Calculated properties

amorphous Si–Y–O–N (36.8 at.% Si, 5 at.% Y, 12.2 at.% O and 46 at.% N)
functional: DFT-r2SCAN
remark: a learned potential made the glass
ε_s: 9.07

amorphous SiN:H (31 at.% Si, 43 at.% N and 26 at.% H, mass density 2.112 g cm⁻³)
functional: DFT-r2SCAN
remark: a learned potential made the glass
ε_s: 5.76

amorphous Sn–In–Zn–Ga–O (16.2 at.% Sn, 10.4 at.% In, 9.7 at.% Zn, 2.3 at.% Ga and 61.3 at.% O)
functional: DFT-r2SCAN
remark: a learned potential made the glass
ε_s: 14.4

amorphous Ge30S55Te15
functional: DFT-r2SCAN
remark: a learned potential made the glass
ε_s: 7.58

amorphous In–Si–Sn–Al–O (14.1 at.% In, 9.4 at.% Si, 9.4 at.% Sn, 3.3 at.% Al and 63.8 at.% O)
functional: DFT-r2SCAN
remark: a learned potential made the glass
ε_s: 11.2

amorphous Hf–Si–Y–O–N (21.8 at.% Hf, 8.5 at.% Si, 6.7 at.% Y, 47.9 at.% O and 15.1 at.% N)
functional: DFT-r2SCAN
remark: a learned potential made the glass
ε_s: 17.0

amorphous Si–La–B–O–N (22.3 at.% Si, 16.2 at.% La, 2 at.% B, 34.5 at.% O and 25 at.% N)
functional: DFT-r2SCAN
remark: a learned potential made the glass
ε_s: 15.1

amorphous In73Hf27 oxide
functional: DFT-r2SCAN
remark: a learned potential made the glass
ε_s: 18.4

amorphous Si–Ca–La–B–O–N (21.9 at.% Si, 8.1 at.% Ca, 6.5 at.% La, 4.1 at.% B, 42.8 at.% O and 16.6 at.% N)
functional: DFT-r2SCAN
remark: a learned potential made the glass
ε_s: 12.1

amorphous Al84Y16 oxide
functional: DFT-r2SCAN
remark: a learned potential made the glass
ε_s: 9.91

amorphous In₂₈.₁Ga₉.₁Sn₂.₄O₆₀.₅
functional: DFT-r2SCAN
remark: a learned potential made the glass
ε_s: 15.1

amorphous Si–La–Ti–O (17.5 at.% Si, 10.2 at.% La, 7.4 at.% Ti and 65 at.% O)
functional: DFT-r2SCAN
remark: a learned potential made the glass
ε_s: 13.1

amorphous Hf71Si29 oxynitride with 23% N
functional: DFT-r2SCAN
remark: a learned potential made the glass
ε_s: 16.9

amorphous GeSiTe (atomic ratio Ge:Si:Te = 13:32:55)
functional: DFT-r2SCAN
remark: a learned potential made the glass
ε_s: 13.1

amorphous Zr–Hf–O–N (22 at.% Zr, 13.5 at.% Hf, 51.6 at.% O and 12.9 at.% N)
functional: DFT-r2SCAN
remark: a learned potential made the glass
ε_s: 24.7

amorphous Hf–Nb–Ta–O (17.1 at.% Hf, 9.3 at.% Nb, 4.7 at.% Ta and 69 at.% O)
functional: DFT-r2SCAN
remark: a learned potential made the glass
ε_s: 17.9